DFT results

With DD-RSH-CAM, we obtain for Sc on Mg's site in MgAl2O4 spinel [Fd-3m] (remark: this method missed its lab check on levels) a luminescence band width at 300 K for capture of a hole by the defect with charge 0 of 0.85 eV.